r2SCAN meta-GGA predicts that a neutral vacant Li site (VLi) in LiMo$_{3}$AsS$_{5}$ (space group Cm, #8) has a formation energy of a vacancy of the most electropositive element of 2.45 eV and a net moment change per monovacancy (ΔM$_{vac}$) of 0.00 μ_B.